Calculated properties

Within r2SCAN, CoNi3Si4 (cobalt nickel silicide) [No. 146] (+2% equibiaxial strain in (11-20)) is found to have a cell length c of 7.792 Å, a crystallographic density Dx of 6.476 g/cc, an average nearest-neighbor distance of 2.336 Å, a distance from cobalt to the closest atom in its first coordination shell of 2.328 Å, a d_max from Co to its first coordination shell of 2.437 Å and a relative change in the (11-20) interplanar spacing of -1.821 %. Sc4SiGeS2 [No. 65] was studied in PET-MAD-S 1.6 (machine-learned potential), where its atomic volume equals 19.4 Å^3/atom. C5H4N2O2 [No. 11] was studied in MS0 (remark: doubtful), where its electron band mass equals 2.99 mₑ. ordered Ta0.5Nb0.5Co2 [No. 216] was studied in MACE-MPA-0 (machine-learned potential), where its G_VRH equals 77.15 GPa, its modulus of elasticity (Hill average) equals 209.1 GPa, its elastic constant C11 equals 331.0 GPa, its elastic constant C12 equals 195.2 GPa, its elastic constant C44 equals 84.03 GPa and its polycrystalline Poisson's ratio ν (Hill average) equals 0.355. Rb2Si2Se5 [No. 15] (-1.2% equibiaxial strain in (001)) was studied in PBEsol, where its energy difference ΔE with respect to the unstrained lattice equals 0.478 meV atom⁻¹ and its mean in-plane stress σ∥ (positive = tensile) equals -0.219 GPa. Within LC-ωPBE, MgCdHg2Se4 (magnesium cadmium mercury selenide) [No. 2] (+1.2% equibiaxial strain in (010)) is found to have a computed bandgap energy of 6.65 eV. Within r2SCAN, BaPbTeO6 [P312] is found to have an E_form of -1.71 eV atom⁻¹. Within r²SCAN+rVV10, C6H6Cl6FeO9Ru2 [No. 2] (at a pressure of 0.5 GPa) is found to have a d_max from H to its first coordination shell of 0.993 Å and a relative volume change of -3.024 %. InGaAl8As4Sb6 [No. 6] was studied in B1WC, where its onset energy of strong light absorption (abs. coeff. 10/μm) equals 2.667 eV, its reflectance at 589 nm equals 31.36 %, its refractive index at 589 nm equals 3.542, its extinction coefficient k at 589 nm equals 0.114, its refractive index at 193 nm equals 1.162 and its extinction coefficient k at 193 nm equals 2.630. WTiSi2 (tungsten titanium silicide) [No. 31] (-2.4% equibiaxial strain in (010)) was studied in r2SCAN, where its atomic volume equals 14.1 Å^3/atom. CuZrP2 (copper zirconium phosphide) [No. 129] was studied in PBEsol, where its E_form equals -0.87 eV atom⁻¹. Within MGGAC, intermetallic Hf3Zr3CoBi2 [No. 189] (+1% equibiaxial strain in (0001)) is found to have a DOS near EF (about ±0.2 eV) of 0.606 states/eV per atom.